Computed values

formula & space group & case & theory & remark & result \\
\hline
amorphous multicomponent oxide with In, Ga and Zn cations in a mole ratio of 2:3:1 & - & Ga atom (bonded to 4 O at 1.84 to 1.93 Å), defect-free, quenched sample 6 & LAK on r2SCAN geometries & such values missed their lab check; a learned potential made the glass & ⁷¹Ga quadrupole coupling C_Q (eQV_zz/h) 25.4 MHz \\
wurtzite AlN & P63mc & Ge on Al's site next to interstitial N, charge +1, spin 1/2, about Cs symmetry, nucleus: Al with 4 N at 1.86 to 1.88 Å, 1.88 Å from the atom with the most spin & HSE06 hybrid DFT & - & ²⁷Al quadrupolar coupling constant 9.22 MHz; quadrupole asymmetry parameter 0.22; spin-up minus spin-down electron count in the atom's Voronoi cell 0.006 electrons; s-orbital spin population in the atom's PAW sphere -0.002 electrons; N$_{p}$↑ − N$_{p}$↓ in the atom's PAW sphere -0.003 electrons; d-orbital spin population in the atom's PAW sphere 0.004 electrons \\
V_O + H + F complex near the a-SiO$_{2}$/a-InGaZnO$_{4}$ interface & - & 0.3 Å into the amorphous SiO2 from interface 1 & r2SCAN meta-GGA & one site in one model; a nearby site is lower; a lower state of another sort isn't counted; not checked against measurements & passivation reaction energy (exothermic negative), chemical potentials from H$_{2}$ and F$_{2}$ molecules, Fermi level at midgap of amorphous InGaZnO$_{4}$ -5.97 eV; passivation energy using HF as source, negative when exothermic, with E$_{F}$ at mid-gap of amorphous InGaZnO$_{4}$ -3.15 eV \\
fifth transition state in the aqueous cleavage of the Si-N bond of Si(NH2)2F-N(SiH3)2 (a cluster model of silicon nitride) by water (helped by NH3) & - & 3 further explicit waters, etchant at 1 mol/L, associative path; at this point: Si-O forms & ωB97M-V/SMD//B3LYP-D4 & - & WBI(Si–N_leaving) 0.67; net atomic charge of the silicon centre from intrinsic atomic orbitals 1.82 e; charge of the departing N atom in the intrinsic atomic orbital basis -1.34 e; WBI(Si–O, forming) 0.10 \\
amorphous gallium zinc oxide with an atomic Ga:Zn ratio of 1:1 & - & O atom (bonded to 1 Ga and 2 Zn at 1.83 to 1.91 Å), defect-free, quenched sample 3 & r2SCAN with semicore states & such values missed their lab check; a learned potential made the glass & C_Q (e²qQ/h) of ¹⁷O 6.10 MHz \\
MnP-type RhSi(011), Si-terminated, with one top-plane Si replaced by Rh & - & axes b < a < c & RPBE on rescaled rev-vdW-DF2 geometries & the same calculation in rev-vdW-DF2 missed its lab check on pure metals & E$_{f}$(Rh_Si) with respect to solid Rh and Si 2.26 eV; segregation energy E$_{seg}$ with respect to the same type of site at a depth of 4.2 Å (negative if this site is favoured) -0.95 eV \\
Ta$_{2}$Si & I4/mcm & substrate-free layer, 0.39 nm thick, parallel to the (101) plane, 6 atomic layers, both faces Ta-terminated and cut 0.34 Å above the next Si layer, 300 K, current along [1-1-1] & r2SCAN meta-GGA & not checked against measurements & ballistic conductance per unit width at E − E$_{F}$ = -0.2 eV 3.29 G₀/nm; ballistic conductance per unit width at E − E$_{F}$ = -0.1 eV 2.61 G₀/nm; ballistic conductance per unit width at E − E$_{F}$ = +0.1 eV 1.94 G₀/nm; ballistic conductance per unit width at E − E$_{F}$ = +0.2 eV 1.79 G₀/nm \\
clean Cu$_{2}$O(111) surface & - & ordered monolayer of the carboxylic acid C12H25NO2 (R-COOH → RCOO* + H*, R = 11-aminoundecyl, H* on a surface anion), 4.84 molecules per nm², 3 per cell & rev-vdW-DF2 & this kind of calculation missed its lab check; such changes were mostly too negative; a non-stoichiometric surface may be more stable; not every molecule is bonded to the surface; protons moved, so the layer isn't quite the equation's product; includes a rearrangement of the surface & work function shift relative to the uncoated surface, from the vacuum potential step in the absence of band bending -2.38 eV \\
amorphous SiO2 with 4.1 OH per nm² & - & C atom (in a molecule with no bond to the surface; bonded to 3 H and Si; one of 3 alike) of intact adsorbed SiMe3(OH), coverage 0.69 per nm² & PBEsol ΔSCF on r2SCAN+rVV10 geometries & its lab check passed, but had no case like this; one small patch, and a learned potential made the glass; the surface is metastable, as it has a lower form & C 1s binding energy (referenced to the vacuum level of the adsorbate-free surface, calibrated to one measured line) 289.43 eV \\
the reaction Ni(iPr-amd)2* → Ni(CH3CH(CH3)NC(CH2)NCH(CH3)CH3)(iPr-amd)* + H* on Ni/Si-terminated NiSi(111) precovered with 3.9 I per nm² & - & 1.54 nm² cell, iPr-amd: N,N'-diisopropylacetamidinate & r2SCAN+rVV10//rev-vdW-DF2 & the same calculation in rev-vdW-DF2 missed its lab check on clean surfaces' barriers; the barrier may be too high, as the path starts above the reactants' lowest state & activation energy from the adsorbed reactant 1.81 eV; E$_{TS}$ relative to the gas-phase reactant 0.24 eV \\
amorphous indium gallium oxide with an atomic In:Ga ratio of 1:5 & - & O atom (bonded to 2 In and 1 Ga; 3.04 Å from the defect) at an O vacancy (charge 0; the missing O was bonded to 3 Ga; nearest metals Ga at 1.4 Å, Ga at 1.8 Å, Ga at 2.2 Å, Ga at 3.4 Å and Ga at 3.4 Å) & HSE06 on r2SCAN geometries & such values missed their lab check; a learned potential made the glass & C_Q (e²qQ/h) of ¹⁷O 4.61 MHz \\
gas-phase reaction e + TaF$_{5}$(OH$_{2}$) → TaF$_{4}$(OH$_{2}$) + F⁺ + 2e & - & - & CCSD(T)//ωB97X-D3(BJ) & not checked against measurements & thermodynamic threshold energy at 0 K 23.62 eV \\
gaseous TaBrI4 & - & - & ωB97X-D3(BJ) & - & permanent dipole moment 0.27 D \\
initially clean SrO-ended tetragonal SrTiO$_{3}$(001) slab in which 0.8 O nm⁻² have each been replaced by 2 F & - & removal of one surface atom as SrF2(g), 1.21 nm² cell & r2SCAN+rVV10 & not checked against measurements; an upper bound & ΔE$_{removal}$ at the most favorable site found, with any ligands drawn from the surface 5.83 eV \\
ZrSiO4 & I41/amd & F on O's site next to a vacancy of O, charge -2, spin 1/2, about Cs symmetry, nucleus: Si with 4 O at 1.63 to 1.67 Å, 2.8 Å from the atom with the most spin & PBEsol on HSE06 geometries & the isotropic part lacks core polarization & A$_{iso}$(²⁹Si) 4.10 MHz; silicon-29 dipolar hyperfine coupling constant (A∥ − A$_{iso}$)/2 0.44 MHz \\
zinc-blende BN & - & point defect Se$_{N}$, in the growth that favours it most, with chemical potentials relative to the elements of -0.11 eV for Se and -2.26 eV for N & r2SCAN with HSE06 band edges & not converged with the cell's size; not checked against measurements & E$_{form}$ at the VBM (q = +1) 4.28 eV; defect formation energy at mid-gap 7.17 eV \\
underdense amorphous InGaZnO$_{4}$ of density 5.24 g/cm³ & - & O atom (bonded to 2 Ga and 1 Zn; 2.79 Å from the defect) at an O vacancy with one H 2.5 Å away (charge -1; as H on metal; the missing O was bonded to 1 In and 2 Zn; the metals nearest to the vacant site are Zn at 1.2 Å, In at 1.9 Å, Zn at 2.8 Å, Ga at 3.1 Å and Ga at 3.4 Å) & LAK on r2SCAN geometries & such values missed their lab check; a learned potential made the glass; metals trap two of the electrons, and in HSE06 such forms are almost never as stable as charge +1; the sign means little, as η is near 1 & C_Q (e²qQ/h) of ¹⁷O 3.46 MHz \\
amorphous multicomponent oxide with In, Ga and Zn cations in a mole ratio of 1:1:2 & - & O atom (bonded to 3 In and 1 Zn at 1.90 to 2.52 Å), defect-free, quenched sample 8 & r2SCAN with semicore states & such values missed their lab check; a learned potential made the glass & C_Q (e²qQ/h) of ¹⁷O -2.09 MHz \\
the reaction Rh(EtCp)(cod)* → Rh(cyclo[C(CHCH3)CHCHCHCH])(cod)* + H* on Rh(100) & - & cod: 1,5-cyclooctadiene & harmonic transition-state theory on rev-vdW-DF2 & this method missed its lab check on barriers; an adsorbed state has a lower form, perhaps behind a barrier & base-10 logarithm of the forward reaction rate constant in s⁻¹ at 200 °C 11.4; base-10 logarithm of the forward reaction rate constant in s⁻¹ at 300 °C 11.6; base-10 logarithm of the forward reaction rate constant in s⁻¹ at 400 °C 11.8 \\
amorphous indium gallium oxide with an atomic In:Ga ratio of 1:1 & - & O atom (neighbours Ga at 1.92 Å (which has 6 O), In at 2.03 Å (4 O), In at 2.20 Å (6 O); 3.03 Å from the defect) at an O vacancy (charge 0; the missing O was bonded to 1 In and 2 Ga; nearest metals In at 1.3 Å, Ga at 1.6 Å, In at 3.5 Å, Ga at 3.5 Å and Ga at 3.5 Å) & LAK ΔSCF on r2SCAN geometries & not checked against measurements; a learned potential made the glass; includes a lasting rearrangement of the glass & O 1s chemical shift in binding energy, referenced to the average of all O sites in the defect-free film -0.44 eV \\
a-SiO_x with x = 1.5 (simulation cell: Si$_{44}$O$_{66}$) & - & one Ar atom, at one cell's bottleneck, in a ring of 7 Si and 5 O atoms, centred 2.28 Å from the nearest atom of the undisturbed glass, closest contact Ar to O 2.66 Å & transition-state theory on r2SCAN+rVV10 & not checked against measurements; the glass is a bond-switching model; the top is approximate, as no saddle converged; uncertain by an order of magnitude or more; a real film may be far more permeable & log10 permeability coefficient (mol m⁻¹ s⁻¹ Pa⁻¹) for that cell at 25 °C, dilute gas -35.9; log10 permeability coefficient (mol m⁻¹ s⁻¹ Pa⁻¹) for that cell at 200 °C, dilute gas -27.9; log10 permeability coefficient (mol m⁻¹ s⁻¹ Pa⁻¹) for that cell at 400 °C, dilute gas -23.9; log10 permeability coefficient (mol m⁻¹ s⁻¹ Pa⁻¹) for that cell at 900 °C, dilute gas -19.7 \\
Zn4SeS3 & P-43m & Pd on Zn's site, an ordered alloy, with the pure elements as reservoirs & HSE06 hybrid DFT & a hybrid suits this metal reservoir poorly; not checked against measurements & defect formation energy at mid-gap 2.44 eV; most stable charge state with the Fermi level at midgap -1 e; E$_{form}$ at the VBM (q = +1) 2.09 eV; E$_{form}$ at the VBM (q = 0) 2.50 eV; E$_{form}$ at the VBM (q = -1) 3.96 eV; E$_{form}$ at the VBM (q = -2) 6.70 eV \\
4H-SiC & - & V$_{Si}$–Sc$_{Si}$, on the quasi-cubic site of Si and the quasi-cubic site of Si, net spin 2 μB at charge -1 and 3 μB at charge -2, in a metastable form at charge -2 & HISS & the same atoms are lower as another defect; the spin is unsure; a lower electronic state was found; the pair isn't bound at some charges; one vibration describes it poorly; such values missed their lab check & Huang–Rhys factor in charge state -1, starting from the geometry of charge state -2 4.5; energy of the effective phonon mode at charge -1, 1D configuration coordinate for the -1/-2 transition 39 meV; Huang–Rhys factor in charge state -2, starting from the geometry of charge state -1 53; energy of the effective phonon mode at charge -2, 1D configuration coordinate for the -1/-2 transition 40 meV \\
HfZrO$_{4}$ & Pc & point defect N$_{i}$, net spin 1 μB at charge +2 and 0 μB at charge +1, in a metastable form at charge +1 & r2SCAN meta-GGA & such values missed their lab check & energy of the effective phonon mode at charge +2, 1D configuration coordinate for the +2/+1 transition 36 meV; Franck–Condon relaxation energy in charge state +1 after a vertical transition from charge state +2 1.62 eV; Huang–Rhys factor in charge state +1, starting from the geometry of charge state +2 32; energy of the effective phonon mode at charge +1, 1D configuration coordinate for the +2/+1 transition 46 meV; emission FWHM at 0 K for electron capture in charge state +2 0.64 eV \\
substrate-free (0001) slab of 6 cation planes cut from hexagonal La$_{2}$O$_{3}$ (space group P-3m1) & - & indexed on a 3.9 × 3.9 × 6.1 Å cell, 2×2 cell, bare, doped with 1 Lu for La per 53 Å² cell, dopants in the outermost cation layer & r2SCAN+rVV10 & not checked against measurements & solution energy (taking up bixbyite Lu2O3 and giving off hexagonal La2O3) 1.120 eV per Lu; vacuum-level step change ΔΔE_vac (doped minus undoped, dopant side minus opposite side) -0.18 eV \\
EtSH adsorbed on chlorinated α-Al2O3(0001), with 5.1 terminal Cl and 5.1 bridging OH per nm² & - & coverage 0.73 per nm², intact & r2SCAN+rVV10 & not checked against measurements & adsorption energy, defined as E(adsorbate/surface) − E(surface) − E(free adsorbate) -0.62 eV \\
exchange reaction HfH(CH$_{3}$O)$_{3}$(g) + BH$_{3}$(g) → HfH$_{2}$(CH$_{3}$O)$_{2}$(g) + BH$_{2}$OCH$_{3}$(g) & - & - & ωB97X-D3(BJ) & - & S(products) − S(reactants) at 298 K and 1 bar 25.0 J/(mol K); change in zero-point energy on reaction 5.2 kJ mol⁻¹ \\
adsorbate-free β-Ga$_{2}$O$_{3}$(010) & - & etch step *Ga + *OH + HF(g) → *Ga-F + H2O(g) (HF turning OH into H2O; once the site has reacted with 1 HF), 1.37 nm² cell & HSE06-D3(BJ)//r2SCAN+rVV10 & the surface is metastable, as it has a lower form & computed pre-reaction bandgap of the thin slab with surface states 3.04 eV; E$_{HOMO}$ (slab, before reaction, vs. vacuum) -7.33 eV; lowest unoccupied orbital energy of the initial slab on the absolute vacuum scale -4.30 eV; computed gap between the highest occupied and lowest unoccupied levels of the thin slab at the TS, including surface states 3.09 eV; computed electronic gap of the thin product slab (surface states included, no gas-phase products present) 3.06 eV; highest occupied energy level of the slab relative to vacuum after the reaction step and removal of any gaseous product -7.50 eV \\
Ir (fcc) sigma-3 (112)[1$\bar{1}$0] symmetric tilt grain boundary containing Nb & - & one solute atom per 0.72 nm² & DFT (PBEsol) & only its sign in r2SCAN was checked against measurements & ΔW$_{sep}$ per solute atom (Rice-Wang), as-cleaved solute site, negative for embrittlement -0.01 eV \\
splitting of surface-bound MoOCl$_{4}$ into adsorbed MoOCl$_{3}$ and one chlorine adatom on the silicon-terminated (110) face of Mo$_{3}$Si precovered with 14.8 oxygen atoms per square nanometer & - & 1.35 nm² cell & harmonic transition-state theory on RPBE//rev-vdW-DF2 & the surface itself rearranges; an adsorbed state may be short-lived; only a state on top of the layer, and a chemisorbed one may have been missed; it may split as it lands; the layer has a lower arrangement that the search missed; the layer rearranges into a higher form than its reference, and a lower one may exist; may be too fast, as any rise to the separated fragments isn't counted; the reactant is unbound in this method, so this means little & base-10 logarithm of the forward reaction rate constant in s⁻¹ at 200 °C -5.2; base-10 logarithm of the forward reaction rate constant in s⁻¹ at 300 °C -2.2; base-10 logarithm of the forward reaction rate constant in s⁻¹ at 400 °C -0.1 \\
reactant complex (RC) of the protolysis Ta(CH$_{3}$O)$_{5}$(g) + HCl(g) → Ta(CH$_{3}$O)$_{4}$Cl(g) + CH$_{3}$OH(g) & - & singlet & PBE0-D3(BJ)//ωB97X-D3(BJ) & not checked against measurements & H$_{rel}$ (298 K, separated reactants as zero) -31.5 kJ mol⁻¹ \\
aqueous oxidation of the Si-H bond of Si(OH)3-H by peracetic acid with HF & - & 3 further explicit waters, etchant at 1 mol/L, its parts already together, multistep oxidation & ωB97M-V/C-PCM//B3LYP-D4 & this method missed its lab check; the change with temperature is unreliable & log10 of the reaction rate per bond in 1/s from the Eyring equation at 80 °C with the preassociated etchant complex at 1 M -4.8 \\